C6H18AlCl3N2 (space group Pnma) | HSE06+D3 (remark: doubtful) | m$_{h}$* (harmonic average over directions) 2.882 m_e
C5H5ClIAs (space group P21/m) | DFT-r2SCAN (remark: doubtful) | m$_{h}$* (harmonic average over directions) 3.479 m_e
C6H16B2Cl4N2 (space group P-1), +4.5% biaxial strain in the (001) plane, other dimensions held | r2SCAN+D3(BJ)-ATM | m$_{h}$* (harmonic average over directions) 4.472 m_e
In2AlGa3Se6 (space group P1), P1 order | rev-vdW-DF2 (remark: doubtful) | m$_{h}$* (harmonic average over directions) 3.495 m_e
C4Cl6Ge2O4Ru (space group P21/c), at 4 GPa | r2SCAN+rVV10 (remark: doubtful) | m$_{h}$* (harmonic average over directions) 3.096 m_e
Ge2N2O (space group Imm2), +2% biaxial strain in the (100) plane, other dimensions held | DFT-PBEsol | m$_{h}$* (harmonic average over directions) 1.298 m_e | strain energy per atom 5.607 meV/atom | mean in-plane stress σ$_{∥}$ (positive = tensile) 3.523 GPa
ZnHgSn$_{2}$S$_{4}$ (space group #160) | DFT-PBEsol | m$_{h}$* (harmonic average over directions) 0.810 m_e
SnTiPb$_{2}$O$_{6}$ (space group #25) | LAK | m$_{h}$* (harmonic average over directions) 0.634 m_e
C$_{14}$H$_{12}$N$_{2}$O$_{4}$ (space group #2), (001) biaxial strain, ε = +0.8% | HSE06+D3 (remark: doubtful) | m$_{h}$* (harmonic average over directions) 5.758 m_e
GaCuCl$_{4}$ (space group #2) | r2SCAN+D3(BJ) (remark: doubtful) | m$_{h}$* (harmonic average over directions) 3.705 m_e
C$_{4}$H$_{8}$N$_{3}$O$_{4}$P (space group #1) | PBEsol+D3(BJ) (remark: doubtful) | m$_{h}$* (harmonic average over directions) 5.697 m_e
Nb$_{2}$Na$_{2}$Se$_{3}$Te (space group #156) | DFT-PBEsol | m$_{h}$* (harmonic average over directions) 0.768 m_e | isotropic shear modulus μ (Hill approximation) 39.28 GPa | E$_{VRH}$ 97.52 GPa | second-order elastic constant C$_{11}$ 128.2 GPa | second-order elastic constant C$_{12}$ 35.61 GPa
LiHg2TlS4 (space group I-42m) | DFT-r2SCAN | m$_{h}$* (harmonic average over directions) 0.312 m_e | isotropic shear modulus μ (Hill approximation) 14.26 GPa | E$_{VRH}$ 38.69 GPa | second-order elastic constant C$_{11}$ 53.46 GPa | second-order elastic constant C$_{12}$ 39.44 GPa
SnCd$_{2}$Ag$_{4}$GeS$_{8}$ (space group #6) | BEEF-vdW | m$_{h}$* (harmonic average over directions) 0.393 m_e
AsAl$_{4}$B$_{3}$N$_{8}$ (space group #156) | r2SCAN+D3(BJ) | m$_{h}$* (harmonic average over directions) 3.529 m_e
As$_{2}$SSe$_{2}$ (space group #12), at a pressure of 0.5 GPa | r2SCAN+D3(BJ) | m$_{h}$* (harmonic average over directions) 0.439 m_e | median of the energy distribution of optical transitions 3.046 eV
PdZrHfS$_{6}$ (space group #1), (010) biaxial strain, ε = +1% | WC | m$_{h}$* (harmonic average over directions) 0.781 m_e
AuLiH$_{2}$S$_{2}$ (space group #6) | DFT-PBEsol | m$_{h}$* (harmonic average over directions) 0.323 m_e
Pb2ScBiO6 (space group Fm-3m), on the lattice of Ba2ScBiO6 | DFT-PBEsol (remark: doubtful) | m$_{h}$* (harmonic average over directions) 1.592 m_e
LiHTe (space group #26), (100) biaxial strain, ε = +1.5% | DFT-PBEsol | m$_{h}$* (harmonic average over directions) 0.560 m_e | strain energy per atom 0.637 meV/atom | mean in-plane stress σ$_{∥}$ (positive = tensile) 0.354 GPa
Se3Te2 (space group Cc), +3.6% biaxial strain in the (001) plane | r2SCAN+D3(BJ) | m$_{h}$* (harmonic average over directions) 0.827 m_e
Mg$_{3}$Hg$_{2}$S$_{4}$Se (space group #160), [11-20], [0001] shear strain component = +3% | DFT-PBEsol | m$_{h}$* (harmonic average over directions) 0.248 m_e | strain energy per atom 0.993 meV/atom | stress in shear 0.436 GPa
MgGa2SnN4 (space group Pmm2) | DFT (LDA) (remark: doubtful) | m$_{h}$* (harmonic average over directions) 1.202 m_e
MnCaBaO$_{4}$ (space group #107) | vdW-DF (remark: doubtful) | m$_{h}$* (harmonic average over directions) 1.792 m_e